| Formula | Space group | Case | Functional | Remark | Result |
|---|---|---|---|---|---|
| W (110), bare | - | reaction MoO2Cl2 → MoO2Cl* + Cl* at a full inhibitor layer of aniline (bound by aniline → C6H6N* + ½ H2; 2.0 per nm²), lateral cell area: 1.48 nm² | r2SCAN+rVV10 | not checked against measurements | ΔE_rxn (separated reactants → adsorbed products) -5.07 eV |
| a-SiO₂ (4.1 OH/nm²) | - | reaction O-H* + Ru(EtCp)(dmpd) → O-Ru(EtCp)* + Hdmpd (Ru(EtCp)(dmpd) = (2,4-dimethylpentadienyl)(ethylcyclopentadienyl)ruthenium), at a gas pressure of 10 Pa, in a 1.45 nm² simulation cell | transition-state theory on HSE06-D3(BJ)//r2SCAN+rVV10 | r2SCAN+rVV10 missed its lab check on sticking probabilities; an approximate top, which may be no true saddle; one patch of a glass that a learned potential made; the product can fall back, so it assumes a further step that takes 1 s; the slab has a lower form | log10 of the site-normalized net reaction rate in s⁻¹ at 150 °C, with competing channels neglected -4.4; log10 of the site-normalized net reaction rate in s⁻¹ at 250 °C, with competing channels neglected -2.2; log10 of the site-normalized net reaction rate in s⁻¹ at 350 °C, with competing channels neglected -1.0; log10 of the site-normalized net reaction rate in s⁻¹ at 450 °C, with competing channels neglected -0.2 |
| O_i defect in amorphous In-Ga oxide, cation ratio In:Ga = 1:2 | - | peroxide configuration when the defect charge is 0, one O coordinated to Ga at 1.90 and 2.05 Å, the other to Ga at 1.97 and 2.01 Å, Fermi energy at the conduction band edge, relative to ½O₂ | HISS | a learned potential made the glass; not checked against measurements, and a related check on crystals missed; one site in one model | defect formation energy E^f[X^q] for q = -2 -2.49 eV |
| a-InGaZnO₄ model prepared by cooling at 270 K/ps | - | O atom (bonded to 1 In, 1 Ga and 2 Zn; 2.51 Å from the defect) at an O vacancy holding two H (charge +2; as one H on metal and a hydroxyl; the missing O was bonded to 2 In and 2 Ga; nearest metals Ga at 1.8 Å, In at 2.0 Å, Ga at 2.4 Å, In at 2.6 Å and In at 3.7 Å) | r²SCAN | not checked against measurements; a learned potential made the glass; without the cell's charged background, about 0.2 eV higher per unit of positive charge; with the core hole its sign may differ | ΔEB(O 1s, initial state) with respect to the pristine-film O average 0.55 eV; initial-state ΔBE(O 1s) vs. the same atom without the defect 0.77 eV |
| transition state in the aqueous cleavage of the Mo-O bond of MoO2(OH)-OMoO2OH (a cluster model of MoO3) by water | - | 3 further explicit waters, in pure water, hydrolysis; at this point: Mo-O breaks | ωB97M-V/SMD//B3LYP-D4 | - | WBI(Mo–O_leaving) 0.07; IAO atomic charge at the Mo centre 1.95 e; IAO partial charge of the leaving oxygen atom -0.75 e |
| Ga-doped wurtzite Al₀.₇₅Sc₀.₂₅N with Ga on 50% of cation sites | - | zero stress, single Ga₂₄Sc₁₂Al₁₂N₄₈ SQS, homogeneous polarization switching via the nonpolar h-BN-like phase | PBEsol | the same calculation in r2SCAN+rVV10 missed its lab check; real films switch at far lower fields | Ec,int from the path's maximum slope, forward direction 22.1 MV/cm; backward intrinsic coercive field (maximum-slope estimate from the switching path) 22.0 MV/cm |
| Rh(CH2CHCHCH2)Cp adsorbed on Rh(111) | - | - | rev-vdW-DF2 | some starts fell apart, so it may be short-lived | nearest-neighbour distance from adsorbate Rh to surface Rh 2.57 Å; nearest surface Rh distance from adsorbate C 2.12 Å; maximum Rh-C bond length within the adsorbate 2.51 Å; max. C-C bond length (adsorbate) 1.49 Å; length of the Rh–H bond in the adsorbed state 1.93 Å; length of the C–H bond in the adsorbed state 1.14 Å |
| aluminum (Al) | Fm3̄m | free-standing 2.96 nm thick (110) film, number of atomic layers N = 21 | r²SCAN | - | relaxed d_1,2 (top layer = 1) 1.310 Å; relaxed d_2,3 (top layer = 1) 1.458 Å; relaxed d_3,4 (top layer = 1) 1.381 Å |
| protonolysis reaction WOCl₄(g) + HI(g) → WOCl₃I(g) + HCl(g) | - | - | ωB97M-V//ωB97X-D3(BJ) | this method missed its lab check on activation energies | activation enthalpy ΔH‡ at 298 K for the singlet pathway from isolated reactants 50.8 kJ/mol |
| transition state of the gas-phase ligand exchange Rh(hfac)(CO)2 + AlH3 → RhH(CO)2 + AlH2(hfac) | - | singlet path, step 2 of 2; hfac: hexafluoroacetylacetonate | ωB97X-D3(BJ) | - | magnitude of the imaginary vibrational frequency 76 cm^-1; Rh–Al distance for the extra bond between the two reactants 2.78 Å; Mayer bond order of the additional Rh–Al bond between the two reactants 0.28; sum of Hirshfeld atomic charges Σq over the fragment from reactant 1 0.10 e |
| silicon monovacancy near the interface of Si₃N₄ with the (001) face of silicon | - | Si side of interface 2, depth 2.5 Å, site with 4 Si neighbors, EF = E_VBM of Si, Si reference | HISS | one site in one model; includes a wider rearrangement of the stack; not checked against measurements | E^f (q = 0) 1.56 eV |
| H₂O adsorbate on a fluorinated m-HfO₂(1̄11) slab, 18.3 F atoms/nm² | - | not dissociated, surface concentration 0.76E14 cm-2 | HSE06-D3//r2SCAN+rVV10 | not checked against measurements; the surface is metastable, as it has a lower form; a bond of the surface opens | E_ads (negative for stable adsorption) -1.12 eV |
| gas-phase dissociative ionization e⁻ + BMe2(NHMe) → BMe(NHMe) + CH3⁺ + 2 e⁻ | - | - | B2GP-PLYP-D3(BJ)//ωB97X-D3(BJ) | not checked against measurements | thermodynamic energy threshold E_thr at 0 K 14.06 eV |
| pristine C54 TiSi₂(001) | - | C atom (bonded to 3 H and Al, and to Ti of the surface; one of 2 alike) of intact adsorbed AlMe2(OiPr), surface concentration Γ = 0.64 nm⁻² | r2SCAN ΔSCF on r2SCAN+rVV10 geometries | its lab check passed, but had no case like this; the thin slab distorts; the surface is metastable, as it has a lower form; a bond of the surface opens | binding energy of the C 1s photoemission line (zero at the Fermi level, calibrated using one measured line) 284.07 eV |
| amorphous Al2O3 with 7.2 OH per nm² | - | Si atom (bonded to 4 I, and to O of the surface) of intact adsorbed SiI4, coverage 0.90 per nm² | r2SCAN ΔSCF on r2SCAN+rVV10 geometries | its lab check passed, but had no case like this; one small patch, and a learned potential made the glass; the surface is metastable, as it has a lower form; at best metastable, as a reacted form is lower | Si 2p3/2 binding energy (referenced to the vacuum level of the adsorbate-free surface, calibrated to one measured line) 107.10 eV |
| silicon carbide (SiC) | P6₃mc | I1 stacking fault on (0001) | HSE06 on r2SCAN geometries | not checked against measurements | planar fault energy -22.8 mJ/m² |
| adsorbate-free Si(100) with tilted dimers in a p(2×2) arrangement | - | band of the Hf-Cl stretch of Cl bonded to Hf (mixed with the motion of the slab's own bonds; the lower in wavenumber of 2 such; one mode per cell) at the reacting site after the step HfCl4 → HfCl3* + Cl*, lateral cell size 1.2 nm² | r2SCAN+rVV10 | the product may have lower forms; less sure, as it couples to atoms that were held | weight of the assigned motion in the band 62 % |
| amorphous TiO2 with 4.1 OH per nm² | - | tetrakis(dimethylamido)hafnium adsorbed on a full inhibitor layer of butylphosphonic acid (bound by BuPO3H2 + OH* → PC4H10O3* + H2O; 3.4 per nm²), 1.46 nm² cell, gas at 10 Pa | transition-state theory on r2SCAN+rVV10 | not checked against measurements; one patch of a glass that a learned potential made; with estimated vibrations | log10(equilibrium coverage) of the molecularly adsorbed species at 250 °C, as a fraction of sites and with reactions neglected -6.3 |
| nonpolar orthorhombic Pbcn polymorph of HfO₂ at an Al cation fraction of 6.25% and a compensating O-vacancy site fraction of 1.56% | - | zero external stress, random alloy modelled by one Hf₃₀Al₂O₆₃ SQS | r2SCAN+rVV10 | - | mean qB(Al) 2.60 e; mean qB(Hf) 2.73 e; mean qB(O) -1.38 e |
| the aqueous reaction HF + GeH(OH)2(SiH3) → GeHF(OH)2 + SiH4 | - | undissociated molecules at 1 mol/L in pure water, no explicit solvent | ωB97M-V/C-PCM//B3LYP-D4 | checked against only a few measurements | G(products) − G(reactants) at 25 °C -67.5 kJ/mol |
| bare Ru(0001) | - | Cl atom (bonded to 3 Ru of the surface; one of 2 alike) of the adsorbed product of the step MoCl4* → MoCl3* + Cl* (earlier: MoCl5 dissociates at its bond to Cl), coverage 0.99 per nm² | RPBE ΔSCF on r2SCAN+rVV10 geometries | its lab check passed, but had no case like this; the product may have lower forms | binding energy of the Cl 2p3/2 photoemission line (zero at the Fermi level, calibrated using one measured line) 198.81 eV |
| bare Cu(111) versus amorphous SiO2 with 4.1 OH per nm² | - | initial uptake of MoCl5 after the inhibitor trimethoxy(propyl)silane (100 Pa; a layer with a one-molecule gap in each cell wherever it stays), precursor at 10 Pa | transition-state theory on r2SCAN+rVV10 (no better than guessing on published processes) | this method missed its lab check on sticking probabilities; first steps on ideal surfaces, not a film's selectivity; one patch of a glass that a learned potential made; the slab has a lower form; this approach missed its lab check on selectivity; uptake on Cu(111) may be too high; uptake on SiO2 may be too low | log10 uptake rate on Cu(111) minus log10 uptake rate on SiO₂ at 250 °C 1.0; log10 uptake rate on Cu(111) minus log10 uptake rate on SiO₂ at 400 °C 1.8; log10 uptake rate on Cu(111) minus log10 uptake rate on SiO₂ at 550 °C 2.2 |
| dissociative ionization of gas-phase TeI₃ by electron impact to give TeI₂⁺ + I + 2e⁻ | - | - | ωB97M-V//ωB97X-D3(BJ) | not checked against measurements | thermodynamic energy threshold E_thr at 0 K 8.66 eV |
| gaseous Ru(CO)3(thf) | - | name: tricarbonyl(tetrahydrofuran)ruthenium | r2SCAN-D4//ωB97X-D3(BJ) | not checked against measurements | vertical ionization energy 7.56 eV; adiabatic ionization energy 6.81 eV; electron affinity at the fixed neutral geometry 0.45 eV; adiabatic EA 0.96 eV; anion VDE 1.99 eV |
| HfZrO4 | Pc | Ag on Hf's site, an ordered alloy, in its lowest form at each charge | r²SCAN | not checked against measurements | minimum principal component of the elastic dipole tensor, charge state -3, Fermi level at the valence band maximum (positive for expansion) 10.0 eV; second-largest principal value of the elastic dipole tensor Pij at q = -3 with the Fermi level at the valence band edge (positive sign for expansion) 19.8 eV; P_max(q = -3, EF = E_VBM), largest eigenvalue of the elastic dipole tensor (positive = expansion) 22.3 eV |
| amorphous In-Ga-Zn oxide (In:Ga:Zn = 1:1:4) | - | In atom (neighbours O at 2.11, 2.11, 2.12, 2.14 and 2.17 Å; nearest metal In at 3.15 Å; 3.03 Å from the defect) at an O vacancy (charge +1; the missing O was bonded to 1 In and 2 Zn; nearest metals Zn at 1.8 Å, In at 1.9 Å, Zn at 1.9 Å, Zn at 2.9 Å and In at 3.0 Å) | r²SCAN | not checked against measurements; a learned potential made the glass; this method's Ga and In couplings were 30 to 70% too small in two measured radicals; the isotropic part lacks core polarization; this form is never the stable one in HSE06 | ¹¹⁵In Fermi contact hyperfine coupling -22.1 MHz; principal hyperfine parameter Aii of ¹¹⁵In (smallest in magnitude) -21.4 MHz; middle eigenvalue of the In-115 hyperfine matrix (ordered by magnitude) -22.1 MHz; principal value of A(¹¹⁵In) with the largest magnitude -22.7 MHz |
| bare Ir(111) | - | C atom (bonded to H, 2 C and Co; one of 5 alike) of intact adsorbed CoCp(CO)2, coverage 0.98 per nm² | r2SCAN on r2SCAN+rVV10 geometries | partly dissociated, with a bond stretched by over 18%; at best metastable, as a reacted form is lower | Bader atomic charge q(C) in the electronic ground state -0.11 e; Q_Bader of C (final state, incl. core-hole charge) -1.24 e; extra electrons in the adsorbate's Bader volumes with the core hole relative to the ground state (overestimate of charge transfer) 0.81; range (max − min) of C 1s shifts over like atoms in the initial-state approximation 0.11 eV |
| gaseous ZrEtCl2⁺ | - | singlet, cation of: dichloro(ethyl)zirconium | ωB97X-D3(BJ) | - | vibrational zero-point energy 1.802 eV |
| tantalum carbide (TaC) | Fm3̄m | Mn diffusion by exchange with a vacancy, C-site substitutional–vacancy pair, vacancy also on the C site | PBEsol on r2SCAN geometries | not checked against measurements; activation energies built on it missed their lab check | 3D migration barrier 2.06 eV; maximum saddle-point energy of the dopant-moving jumps, with the lowest dopant–vacancy pair as zero 1.01 eV |
| aqueous-phase HF₂⁻ attack cleaving the B–O linkage of a B(OH)F-OSi(OH)₃ cluster representing borosilicate glass | - | 1 M etchant, 3 more waters treated explicitly, associative channel | ωB97M-V/SMD//B3LYP-D4 | this method missed its lab check | electronic part (gas phase) of the Gibbs activation barrier at 25 °C 5.4 kJ/mol; solvation contribution to the Gibbs free energy of activation (implicit solvent, 25 °C) 42.2 kJ/mol; ZPE part of the Gibbs barrier (25 °C) 4.9 kJ/mol; ΔH_therm contribution to ΔG‡(25 °C) -1.7 kJ/mol; −TΔS‡ at 25 °C 3.4 kJ/mol |
| LaF₃(0001) facet | - | reaction La* + 3 F* + 2 SiH4(g) → La vacancy + LaH2F(g) + 2 SiH3F(g) at a top La atom (originally bonded to 9 F), lateral cell area of 1.33 nm² | r2SCAN+rVV10 | this method missed its lab check on which materials etch | ΔE_rxn per atom removed (overall reaction) 9.06 eV |
| amorphous indium germanium oxide with In:Ge = 5:1 | - | - | HSE06 | a learned potential made the glass; not checked against measurements | CBM projected onto In, as a share of the total 43 %; CBM projected onto Ge, as a share of the total 4 %; CBM projected onto O, as a share of the total 53 % |